Computed values

Q: What does HSE06 give for a barium-on-silicon substitution in zircon (ZrSiO4)?
A: The d_min(Ba–O), q = -2 is 2.27 angstrom and the off-centre displacement of the Ba atom at charge -2 is 0.96 angstrom.